Within optB88-vdW//rev-vdW-DF2, the surface reaction CH2CCHCCH2_ads → CH2CCHCCH_ads + H_ads on NiSi(111), Ni/Si termination (remark: not checked against measurements) is found to have a reaction energy (each species adsorbed separately) of -0.24 eV.
a single Ru impurity in carbon-doped silicon oxide (SiCOH) with 25% CH2 bridging (net charge +2, Fermi energy at midgap, cell average over ground-state sites) was studied in DFT (r2SCAN) (remark: not checked against measurements; the glass is a bond-switching model), where its solution energy (against bulk Ru) equals 7.59 eV and its solution energy (against a free Ru atom) equals 1.32 eV.
Within scalar-relativistic r2SCAN, a neutral Na atom interacting with a neutral La atom in vacuum (lowest-energy electronic state found) is found to have a highest occupied orbital energy (0.5 Å apart) of -2.99 eV, a highest occupied orbital energy (0.6 Å apart) of -3.80 eV, a highest occupied orbital energy (0.7 Å apart) of -3.10 eV, a highest occupied orbital energy (0.8 Å apart) of -2.78 eV, a highest occupied orbital energy (0.9 Å apart) of -2.79 eV and a highest occupied orbital energy (1 Å apart) of -2.74 eV.
Within DFT (r2SCAN), tantalum(III) nitride (TaN) (P-6m2, no. 187) (structure type WC, [2-1-10] tensile test at a constant 8 GPa confining pressure, otherwise relaxed, stress and strain zeroed after hydrostatic loading) is found to have a strain enthalpy (at 1% tensile strain) of 2.0 meV/atom, a strain enthalpy (at 2.5% tensile strain) of 12.3 meV/atom, a strain enthalpy (at 5% tensile strain) of 47.3 meV/atom, a strain enthalpy (at 7.5% tensile strain) of 101.5 meV/atom, a strain enthalpy (at 10% tensile strain) of 171.3 meV/atom and a strain enthalpy (at 12.5% tensile strain) of 253.6 meV/atom.
the gas-phase oxidative addition Rh(CH2CHCH2)(CO) + SiH4 → RhH(CH2CHCH2)(SiH3)(CO) was studied in ωB97X-D3(BJ) (remark: the bond is only partly broken in the product), where its Si-H distance (broken bond, in the product) equals 1.83 Å, its Si-H Mayer bond order (broken bond, in the product) equals 0.39, its Rh-Si distance (new bond in the product) equals 2.31 Å, its Rh-Si Mayer bond order (new bond in the product) equals 0.80, its Rh-H distance (new bond in the product) equals 1.61 Å and its Rh-H Mayer bond order (new bond in the product) equals 0.57.
Within BEEF-vdW on rescaled rev-vdW-DF2 geometries, subsurface H interstitial in Ru(0001) (least strongly bound atom of the H adlayer (10.5 nm⁻², 6 per cell), lowest-energy site at a depth of up to 2.15 Å, other adatoms remaining on the surface) (remark: the same calculation in rev-vdW-DF2 missed its lab check on pure metals; reference state: metastable, as a structure with another adatom moved lies lower) is found to have an energy relative to H on the surface of 0.82 eV.
Within DFT (LDA), ZrO2 with the monoclinic P21/c structure and dual cation substitution by Sr (3.12%) and Mo (3.12%) (unstressed, disorder represented by a single Zr30SrMoO64 quasirandom cell) (remark: not checked against measurements) is found to have a mean optical permittivity of 5.44.
Within r2SCAN+rVV10//rev-vdW-DF2, decomposition of surface-bound CH3CC to CH2CC* and H* on Ru/Si-terminated CsCl-type RuSi (110) (remark: the same calculation in rev-vdW-DF2 missed its lab check) is found to have an activation barrier from the adsorbed reactant of 1.37 eV.